DFT results

Crystal  Symmetry  Method  Bulk modulus [GPa]
GaAl3O6  R-3  DFT-PBEsol  187